DFT results

According to ωB97X-D3(BJ), gaseous SiFBrI2⁺ (doublet, cation of: bromofluorodiiodosilane) has a θ_I-Si-I of 83 deg.
According to ωB97X-D3(BJ), gaseous SiClBrI2 (name: bromochlorodiiodosilane) has a θ_I-Si-I of 110 deg.